crystal	symmetry	theory	remark	formation energy [eV per atom]
Sr2PdPtAs2	Pc	HSE06	-	-1.1
RbBaF3	R3c, #161	LAK	doubtful: it includes the strain energy of another functional's geometry	-3.7